* CsRbHgSn [Amm2], neutral Hg interstitial, 32-atom cell, from the pure elements: r²SCAN+D3(BJ) (remark: doubtful: it includes the strain energy of another functional's geometry) formation enthalpy 0.30 eV